Calculated properties

Crystal  Case  Method  Remark  Result
amorphous InGaZnO_x (In/Ga/Zn molar ratio 10/1/1)  O atom (neighbours In at 2.11 Å (which has 5 O), In at 2.18 Å (5 O), In at 2.19 Å (5 O), In at 2.25 Å (6 O)), quenched, defect-free, sample ID 7, 1 eV broadening applied, energy calibrant: measured ZnO peak  r²SCAN with a full core hole  not checked against measurements; a learned potential made the glass  O K-edge σ_abs at peak 1 of 3 0.89 Mb; absolute height of the 2nd of 3 peaks in the oxygen K-edge absorption spectrum 0.79 Mb; peak absorption cross section σ_peak at the oxygen K edge (3rd peak out of 3) 0.83 Mb
amorphous InGaZnO4 (cooled at 270 K/ps)  O atom (neighbours Ga at 1.79 Å (which has 4 O), Zn at 2.01 Å (5 O), In at 2.06 Å (6 O)), defect-free, quenched sample 8, 1 eV broadening, energy scale calibrated to ZnO's measured peak  LAK with a full core hole on r²SCAN geometries  not checked against measurements; a learned potential made the glass  O K-edge σ_abs at peak 1 of 3 0.95 Mb; absolute height of the 2nd of 3 peaks in the oxygen K-edge absorption spectrum 0.56 Mb; peak absorption cross section σ_peak at the oxygen K edge (3rd peak out of 3) 0.56 Mb
amorphous InGaZnO_x (In/Ga/Zn molar ratio 3/2/1)  O atom (neighbours Zn at 1.93 Å (which has 4 O), Zn at 1.96 Å (5 O), Zn at 1.97 Å (4 O), In at 2.08 Å (5 O)), quenched, defect-free, sample ID 3, 1 eV broadening applied, energy calibrant: measured ZnO peak  LAK with a full core hole on r²SCAN geometries  not checked against measurements; a learned potential made the glass  O K-edge σ_abs at peak 1 of 3 1.02 Mb; absolute height of the 2nd of 3 peaks in the oxygen K-edge absorption spectrum 0.72 Mb; peak absorption cross section σ_peak at the oxygen K edge (3rd peak out of 3) 0.35 Mb
non-crystalline Ga-Zn oxide of metal composition Ga:Zn = 1:1  O atom (of a hydroxyl; neighbours Ga at 1.85 Å (which has 4 O), Ga at 1.88 Å (4 O); H at 1.028 Å; 1.03 Å from the defect) at interstitial H (charge +1; as a hydroxyl; nearest metals Ga at 2.4 Å, Ga at 2.5 Å, Ga at 2.5 Å, Zn at 2.6 Å and Zn at 2.7 Å), broadening = 1 eV, energy calibrated to expt. ZnO peak  r²SCAN with a full core hole  not checked against measurements; a learned potential made the glass  O K-edge σ_abs at peak 1 of 2 1.09 Mb; absolute height of the 2nd of 2 peaks in the oxygen K-edge absorption spectrum 1.59 Mb
amorphous In-Ga-Zn oxide (In:Ga:Zn = 3:1:2)  O atom (neighbours Ga at 1.87 Å (which has 4 O), Zn at 1.99 Å (4 O), Zn at 2.14 Å (4 O), Ga at 2.14 Å (5 O)), defect-free, quenched sample 5, 1 eV broadening, energy scale calibrated to ZnO's measured peak  r²SCAN with a full core hole  not checked against measurements; a learned potential made the glass  O K-edge σ_abs at peak 1 of 4 1.53 Mb; absolute height of the 2nd of 4 peaks in the oxygen K-edge absorption spectrum 1.16 Mb; peak absorption cross section σ_peak at the oxygen K edge (3rd peak out of 4) 0.36 Mb; cross section at the 4th of 4 maxima in the O K-edge XANES 0.40 Mb
non-crystalline In-Zn oxide of metal composition In:Zn = 1:2  O atom (of a hydroxyl; neighbours In at 2.12 Å (which has 6 O), In at 2.14 Å (6 O); H at 0.978 Å; 0.98 Å from the defect) at interstitial H (charge +1; as a hydroxyl; nearest metals Zn at 2.3 Å, In at 2.5 Å, In at 2.6 Å, In at 2.8 Å and In at 2.9 Å), broadening = 1 eV, energy calibrated to expt. ZnO peak  r²SCAN with a full core hole  not checked against measurements; a learned potential made the glass  O K-edge σ_abs at peak 1 of 4 0.68 Mb; absolute height of the 2nd of 4 peaks in the oxygen K-edge absorption spectrum 0.96 Mb; peak absorption cross section σ_peak at the oxygen K edge (3rd peak out of 4) 1.00 Mb; cross section at the 4th of 4 maxima in the O K-edge XANES 1.06 Mb
amorphous InGaZnO_x (In/Ga/Zn molar ratio 2/3/1)  O atom (neighbours Ga at 1.84 Å (which has 4 O), Ga at 1.97 Å (5 O), In at 2.09 Å (6 O)), quenched, defect-free, sample ID 8, 1 eV broadening applied, energy calibrant: measured ZnO peak  LAK with a full core hole on r²SCAN geometries  not checked against measurements; a learned potential made the glass  O K-edge σ_abs at peak 1 of 2 1.29 Mb; absolute height of the 2nd of 2 peaks in the oxygen K-edge absorption spectrum 0.95 Mb
amorphous InGaZnO_x (In/Ga/Zn molar ratio 1/3/6)  O atom (neighbours Ga at 1.81 Å (which has 4 O), Zn at 1.92 Å (4 O), Zn at 1.97 Å (4 O)), quenched, defect-free, sample ID 8, 1 eV broadening applied, energy calibrant: measured ZnO peak  LAK with a full core hole on r²SCAN geometries  not checked against measurements; a learned potential made the glass  O K-edge σ_abs at peak 1 of 4 0.95 Mb; absolute height of the 2nd of 4 peaks in the oxygen K-edge absorption spectrum 1.09 Mb; peak absorption cross section σ_peak at the oxygen K edge (3rd peak out of 4) 0.38 Mb; cross section at the 4th of 4 maxima in the O K-edge XANES 0.39 Mb
amorphous In2O3  O atom (neighbours In at 2.09 Å (which has 6 O), In at 2.16 Å (5 O), In at 2.19 Å (5 O), In at 2.26 Å (6 O)), quenched, defect-free, sample ID 7, 1 eV broadening applied, energy calibrant: measured ZnO peak  r²SCAN with a full core hole  not checked against measurements; a learned potential made the glass  O K-edge σ_abs at peak 1 of 2 1.15 Mb; absolute height of the 2nd of 2 peaks in the oxygen K-edge absorption spectrum 0.79 Mb
non-crystalline Ga-Zn oxide of metal composition Ga:Zn = 1:5  O atom (neighbours Ga at 1.84 Å (which has 4 O), Zn at 1.99 Å (5 O), Zn at 1.99 Å (4 O), Zn at 2.11 Å (5 O)), quenched, defect-free, sample ID 3, 1 eV broadening applied, energy calibrant: measured ZnO peak  r²SCAN with half a core hole  not checked against measurements; a learned potential made the glass  O K-edge σ_abs at peak 1 of 3 1.01 Mb; absolute height of the 2nd of 3 peaks in the oxygen K-edge absorption spectrum 1.20 Mb; peak absorption cross section σ_peak at the oxygen K edge (3rd peak out of 3) 0.82 Mb
amorphous InGaZnO_x (In/Ga/Zn molar ratio 1/4/1)  O atom (neighbours Ga at 1.83 Å (which has 4 O), Ga at 1.88 Å (5 O), In at 2.14 Å (5 O)), quenched, defect-free, sample ID 2, 1 eV broadening applied, energy calibrant: measured ZnO peak  r²SCAN with half a core hole  not checked against measurements; a learned potential made the glass  O K-edge σ_abs at peak 1 of 5 1.11 Mb; absolute height of the 2nd of 5 peaks in the oxygen K-edge absorption spectrum 0.78 Mb; peak absorption cross section σ_peak at the oxygen K edge (3rd peak out of 5) 0.99 Mb; cross section at the 4th of 5 maxima in the O K-edge XANES 0.64 Mb; cross section at the 5th of 5 maxima in the O K-edge XANES 0.51 Mb
amorphous In-Ga-Zn oxide (In:Ga:Zn = 1:3:2)  O atom (neighbours Ga at 1.78 Å (which has 4 O), In at 2.04 Å (5 O), In at 2.13 Å (5 O)), defect-free, quenched sample 8, 1 eV broadening, energy scale calibrated to ZnO's measured peak  r²SCAN with a full core hole  not checked against measurements; a learned potential made the glass  O K-edge σ_abs at peak 1 of 3 0.84 Mb; absolute height of the 2nd of 3 peaks in the oxygen K-edge absorption spectrum 0.77 Mb; peak absorption cross section σ_peak at the oxygen K edge (3rd peak out of 3) 1.07 Mb
non-crystalline In-Zn oxide of metal composition In:Zn = 5:1  O atom (neighbours In at 2.09 Å (which has 5 O), In at 2.11 Å (5 O), In at 2.35 Å (6 O), In at 2.39 Å (6 O)), quenched, defect-free, sample ID 2, 1 eV broadening applied, energy calibrant: measured ZnO peak  r²SCAN with half a core hole  not checked against measurements; a learned potential made the glass  O K-edge σ_abs at peak 1 of 2 1.22 Mb; absolute height of the 2nd of 2 peaks in the oxygen K-edge absorption spectrum 1.19 Mb
amorphous InGaZnO_x (In/Ga/Zn molar ratio 2/1/3)  O atom (of a hydroxyl; neighbours In at 2.12 Å (which has 5 O), Zn at 2.24 Å (5 O), In at 2.28 Å (6 O); H at 1.009 Å; 1.01 Å from the defect) at interstitial H (charge +1; as a hydroxyl; nearest metals Zn at 2.5 Å, In at 2.7 Å, In at 2.7 Å, In at 2.7 Å and Zn at 2.9 Å), broadening = 1 eV, energy calibrated to expt. ZnO peak  r²SCAN with a full core hole  not checked against measurements; a learned potential made the glass; includes a lasting rearrangement of the glass  O K-edge σ_abs at peak 1 of 2 0.82 Mb; absolute height of the 2nd of 2 peaks in the oxygen K-edge absorption spectrum 1.55 Mb
non-crystalline Ga-Zn oxide of metal composition Ga:Zn = 1:2  O atom (neighbours Ga at 1.87 Å (which has 4 O), Ga at 1.89 Å (4 O), Zn at 2.08 Å (4 O), Zn at 2.10 Å (4 O)), quenched, defect-free, sample ID 7, 1 eV broadening applied, energy calibrant: measured ZnO peak  LAK with a full core hole on r²SCAN geometries  not checked against measurements; a learned potential made the glass  O K-edge σ_abs at peak 1 of 3 1.17 Mb; absolute height of the 2nd of 3 peaks in the oxygen K-edge absorption spectrum 1.21 Mb; peak absorption cross section σ_peak at the oxygen K edge (3rd peak out of 3) 0.34 Mb
non-crystalline In-Zn oxide of metal composition In:Zn = 1:5  O atom (neighbours Zn at 1.97 Å (which has 4 O), Zn at 2.01 Å (4 O), In at 2.11 Å (5 O), In at 2.22 Å (5 O)), quenched, defect-free, sample ID 3, 1 eV broadening applied, energy calibrant: measured ZnO peak  r²SCAN with a full core hole  not checked against measurements; a learned potential made the glass  O K-edge σ_abs at peak 1 of 3 0.83 Mb; absolute height of the 2nd of 3 peaks in the oxygen K-edge absorption spectrum 0.85 Mb; peak absorption cross section σ_peak at the oxygen K edge (3rd peak out of 3) 0.47 Mb